Ca2CuAl2 in Immm was studied in DFT-r2SCAN, where its bulk modulus equals 49 GPa.